DFT results

At the PBEsol level, TiTa3 in P4/nmm (on the lattice of TiV3) shows an average nearest-neighbor distance ⟨dNN⟩ of 2.612 angstrom and an average Ta-site bond length (first coordination sphere) of 2.759 angstrom.